Within r2SCAN meta-GGA, the (121) surface of orthorhombic LaGaO3 (Pnma) is found to have a surface energy of 1.2 J/m².
Within r²SCAN+rVV10, a TaW(0 1 0) slab (No. 65) is found to have a surface energy of 3.3 J/m².
Within r2SCAN meta-GGA, a (1 0 2) slab of rubidium chromate (Rb$_2$CrO$_4$) (No. 62) (treated as non-magnetic) is found to have a surface energy of 0.3 J/m².
Within r2SCAN meta-GGA, a Zn$_3$P$_2$S$_8$(2 1 3) slab (No. 119) is found to have a surface energy of 0.2 J/m².